Q: What does r²SCAN give for magnesium hafnate (R-3)?
A: The formation energy is -3.41 eV per atom.

Task: estimate the r²SCAN+rVV10 result for YFeH4 (yttrium iron hydride) (Cmcm).
Answer: formation energy -0.47 eV per atom

Q: What does r²SCAN give for intermetallic CoSn4 (Ccce)?
A: The formation energy is 0.09 eV per atom.

Q: What does r²SCAN+rVV10 give for Pb3In4O12 (lead indium oxide) (P-1)?
A: The formation energy is -1.49 eV per atom.

Q: What does r²SCAN give for L10 iron palladium (P4/mmm)?
A: The formation energy is -0.12 eV per atom.

Q: What does r²SCAN give for intermetallic Ni5Pd12Zn (Cmmm)?
A: The formation energy is -0.09 eV per atom.

Q: What does r²SCAN+rVV10 give for CdAsP (C2)?
A: The formation energy is -0.14 eV per atom.

Q: What does r²SCAN+rVV10 give for cubic perovskite rubidium calcium fluoride?
A: The formation energy is -3.76 eV per atom.

Q: What does r²SCAN give for Hf3Se4 (P63/m)?
A: The formation energy is -1.38 eV per atom.

Q: What does r²SCAN+rVV10 give for Zr5Sn3B (zirconium tin boride) (P6_3/mcm)?
A: The formation energy is -0.78 eV per atom.

Q: What does r²SCAN give for ScHf2N3 (scandium hafnium nitride) (P-3m1)?
A: The formation energy is -2.04 eV per atom.

Q: What does r²SCAN give for intermetallic Ca3LaNi2 (C2/m)?
A: The formation energy is -0.11 eV per atom.

Task: estimate the r²SCAN result for FeIrO4 (Cmmm).
Answer: formation energy -1.19 eV per atom

Q: What does r²SCAN+rVV10 give for ruthenium tetroxide (P-43n)?
A: The formation energy is -0.69 eV per atom.
Experimentally, RuO4 (phase not stated) has a formation enthalpy of -239.3 kJ/mol.

Task: estimate the r²SCAN result for TaIrBe (Pnma).
Answer: formation energy -0.63 eV per atom

Task: estimate the r²SCAN result for NaFe6Ge6 (sodium iron germanide) (Immm).
Answer: formation energy -0.05 eV per atom

Task: estimate the r²SCAN+U result for nickel orthotitanate (Fd-3m).
Answer: formation energy -2.12 eV per atom

Q: What does r²SCAN+rVV10 give for rock-salt barium polonide?
A: The formation energy is -1.86 eV per atom.

Q: What does r²SCAN+rVV10 give for V9Te8 (vanadium telluride) (P1)?
A: The formation energy is -0.53 eV per atom.

Q: What does r²SCAN give for Zr4CN3 (R-3m)?
A: The formation energy is -1.73 eV per atom.

Task: estimate the r²SCAN+rVV10 result for HfCoAs (Pnma).
Answer: formation energy -0.82 eV per atom

Q: What does r²SCAN give for ErFeF6 (erbium iron fluoride) (Fm-3m)?
A: The formation energy is -3.52 eV per atom.

Task: estimate the r²SCAN result for intermetallic Ti2Mn4Al3 (P-3m1).
Answer: formation energy -0.31 eV per atom

Q: What does r²SCAN give for V6IrSi (vanadium iridium silicide) (Pm-3)?
A: The formation energy is -0.52 eV per atom.

Task: estimate the HSE result for HfZr2N4 (hafnium zirconium nitride) (Cmcm).
Answer: formation energy -1.65 eV per atom

Task: estimate the HSE result for SrAg2MnV2O8 (C2/c).
Answer: formation energy -2.07 eV per atom

Q: What does r²SCAN give for Th4Ge3N2 (C2/m)?
A: The formation energy is -1.24 eV per atom.

Q: What does GGA-PBEsol give for intermetallic MnPd3Zn12 (P4/mmm)?
A: The formation energy is -0.26 eV per atom.

Q: What does r²SCAN give for Nb2S (niobium sulfide) (C2/m)?
A: The formation energy is -0.78 eV per atom.

Task: estimate the r²SCAN+rVV10 result for SnGe7Te8 (Fm-3m).
Answer: formation energy -0.05 eV per atom

Q: What does OFR2 give for intermetallic W7Cr (Im-3m)?
A: The formation energy is 0.05 eV per atom.

Q: What does r²SCAN give for Sr4NdMn5O15 (C2/m)?
A: The formation energy is -2.69 eV per atom.